Compound  Space group  Method  Remark  Net magnetic moment [μB per atom]
LiGaGeO4  P4122  DFT-r2SCAN  -  0.00
TlNbI3Br2Cl  P1  vdW-DF-cx  -  0.00
WO3  P63  DFT-r2SCAN  -  0.00
BiSbSe4  Cm  r2SCAN+rVV10  -  0.00
CuAu3Ga2Al2Te8  P-4  r2SCAN+rVV10  -  0.00
Pr2Ni2O7  Fd-3m  DFT-r2SCAN  4f moments left out  0.00
Tl7Bi5  Cm  r2SCAN+rVV10  -  0.00
Mg2ZnS3  I-4m2  DFT-HSE06  -  0.00
Sr2Y6SbSe7  Fm-3m  DFT-PBEsol  -  0.00
Hf2Mo3Si  R-3m  DFT-r2SCAN  -  0.00
BiTaO4  C2/c  r2SCAN+rVV10  -  0.00
Hf4Sb3Te5  Pmm2  DFT-r2SCAN  -  0.00